Interstitial H neighboring a F dopant on an O site in polar orthorhombic hafnium oxide in Pca2_1 (charge state -2, 3-fold coordinated O site, C1 symmetry) was studied in r²SCAN, where its minimum H-Hf bond distance at the defect in the 96-site cell with one k-point equals 1.904 Å, its defect bond length d_F-H from a single-k-point calculation in the 96-site supercell equals 2.188 Å and its total spin magnetic moment equals 0 Bohr magnetons.